First-principles data

Compound & Symmetry & System & Theory & Remark & Result \\
\hline
hexagonal HfZrCGe & P$\bar{6}$m2 & - & r²SCAN & - & a-axis length 3.317 Å; c lattice constant 13.60 Å \\
argyrodite Li$_{6}$PO$_{5}$Cl & - & neutral Cl$_\text{i}$ center, relative to the pure elements, supercell of 52 atoms & PBEsol+D3 & doubtful: it includes the strain energy of another functional's geometry & formation energy E$_{f}$ 5.71 eV \\
Y3Sb2Te & P-3m1 & - & HSE & doubtful: it includes the strain energy of another functional's geometry & formation energy -1.50 eV per atom \\
monoclinic PdAu$_{2}$Zn$_{6}$ intermetallic & C2/m & (100) face, film thickness 16.7 Å & r²SCAN & - & mean nearest-neighbour distance 2.630 Å; height difference between the highest and lowest nuclei in the film 15.32 Å; minimum distance between any two atoms 2.578 Å \\
monoclinic CoCu$_{2}$Al$_{4}$ intermetallic & Cm & (010) face, film thickness 5.5 Å & r²SCAN & - & theoretical electronic band gap 0.00 eV \\
triclinic Na$_{4}$MoN$_{2}$O$_{2}$ & P$\bar{1}$ & F$_\text{O}$ center (4-fold site), 1/8 substitution & PBE0 & - & theoretical widest DOS gap near the Fermi level E$_{F}$ 2.332 eV; theoretical E$_{LUMO}$ − E$_{HOMO}$ 2.332 eV; net spin magnetic moment per cell 1 μB \\
monoclinic ordered InP$_{0.5}$Sb$_{0.5}$ & P2$_{1}$/m & - & PET-OMAD-S (machine-learned potential) & - & bulk modulus 52 GPa \\
BaPtZn3 & Cmc21 & - & r2SCAN+SOC & doubtful: it includes the strain energy of another functional's geometry & formation energy -0.43 eV per atom \\
orthorhombic tantalum niobium manganese boride (TaNbMnB$_{4}$) & Imm2 & (010) face, film thickness 6.4 Å & MACE-MPA-0 (machine-learned potential) & - & surface energy σ 2.79 J/m^2 \\
tetragonal lanthanum tantalum oxide (LaTaO$_{4}$) & I4$_{1}$/a & (001) face, film thickness 5.7 Å & N12-SX & - & theoretical electronic band gap 6.14 eV \\
hexagonal neptunium chloride (NpCl$_{3}$) & P6$_{3}$/m & (0001) face, film thickness 4.2 Å & HSE & - & maximum local spin moment 3.928 μB \\
L21 FeCo$_{2}$Ge & - & Al$_\text{Fe}$ center, 1/8 substitution & r²SCAN & - & substitution energy -0.38 eV \\
rhombohedral yttrium hafnium phosphide (YHfP$_{2}$) & R$\bar{3}$m & (11$\bar{2}$0) face, film thickness 3.8 Å & HSE & doubtful & D(E) averaged from about 0.2 eV below to about 0.2 eV above E$_{F}$ 0.380 states/eV per atom \\
Sc2MnAgC & P4/mmm & neutral Sc vacancy, 30-atom cell & r²SCAN & not the ground state & average outward relaxation of the first-neighbor shell around the defect 0.052 Å; max. displacement of host atoms 0.163 Å \\
hexagonal Nb$_{2}$PtGa$_{3}$ intermetallic & P6$_{3}$/mmc & (10$\bar{1}$0) face, film thickness 13.4 Å & BEEF-vdW & - & D(E) averaged from about 0.2 eV below to about 0.2 eV above E$_{F}$ 0.554 states/eV per atom \\
Ti5Si & R32 & (10-10) surface, 5.7 Å film & BEEF-vdW & - & D(E) averaged from about 0.2 eV below to about 0.2 eV above E$_{F}$ 1.492 states/eV per atom \\
AlBN2 & P-4m2 & (100) surface, 4.2 Å film & TASK & - & theoretical minimum direct band gap 2.429 eV \\
K2CuCoH6 & - & (11-20) film, about 11 Å thick (on the ordered crystal's own axes) & HISS & - & theoretical electronic band gap 2.55 eV \\
hexagonal scandium vanadium boride (ScVB$_{4}$) & P6/mmm & (11$\bar{2}$0) face, film thickness 6.0 Å & HSE & doubtful: it includes the strain energy of another functional's geometry & surface energy σ 3.50 J/m^2 \\
Cr3N2 & C2/m & - & r2SCAN+rVV10 & - & D(E) averaged from about 0.4 eV below to about 0.4 eV above E$_{F}$ 0.783 states/eV per atom \\
cubic Ca$_{3}$Cu$_{4}$Ga$_{4}$ intermetallic & I$\bar{4}$3m & (001) face, film thickness 11.1 Å & GGA-PBEsol & - & vacuum work function 4.25 eV \\
rhombohedral ordered LaP$_{0.5}$As$_{0.5}$(11$\bar{2}$0) surface & R$\bar{3}$m & film thickness 4.3 Å & HSE & doubtful: this k-mesh is coarse for a metal & ionization energy 3.90 eV \\
orthorhombic barium silver gold antimonide (Ba$_{2}$AgAu$_{4}$Sb$_{3}$) & C222 & Pt$_\text{Au}$ center (site 3 of 3), 1/12 substitution & HSE & - & substitution energy -0.66 eV \\
HfPt2Ag & P4/mmm & - & GGA-PBEsol & - & D(E) averaged from about 0.4 eV below to about 0.4 eV above E$_{F}$ 0.272 states/eV per atom \\
cubic Ti$_{6}$CSb$_{2}$ & Fm$\bar{3}$m & - & HSE & doubtful: it includes the strain energy of another functional's geometry & formation energy -0.56 eV per atom \\
monoclinic barium gold germanide (Ba$_{3}$Au$_{2}$Ge$_{4}$) & C2/m & (001) face, film thickness 9.0 Å & HSE & - & vacuum work function 3.25 eV \\
hexagonal BaAu$_{3}$Bi$_{3}$ intermetallic & P6$_{3}$/m & (0001) face, film thickness 9.6 Å & GGA-PBEsol & - & surface energy σ 0.59 J/m^2 \\
rhombohedral CuSbF$_{6}$ & R$\bar{3}$ & - & EV93 & - & D(E) averaged from about 0.4 eV below to about 0.4 eV above E$_{F}$ 0.488 states/eV per atom; maximum local spin moment 0.074 μB \\
rhombohedral CaIr$_{2}$RhAl$_{4}$ intermetallic & R$\bar{3}$m & (10$\bar{1}$0) face, film thickness 4.9 Å & r²SCAN & - & surface energy σ 1.70 J/m^2 \\
orthorhombic La$_{2}$Hf intermetallic & Immm & - & LAK & - & D(E) averaged from about 0.4 eV below to about 0.4 eV above E$_{F}$ 1.383 states/eV per atom \\
tetragonal lanthanum palladium germanide (LaPd$_{4}$Ge$_{2}$) & P4$_{2}$/mnm & - & GGA-PBEsol & - & bulk modulus 146 GPa \\
hexagonal Zr$_{3}$Co$_{2}$PtAl$_{3}$ intermetallic & P$\bar{6}$2m & (10$\bar{1}$0) face, film thickness 18.0 Å & r²SCAN & - & D(E) averaged from about 0.2 eV below to about 0.2 eV above E$_{F}$ 0.660 states/eV per atom \\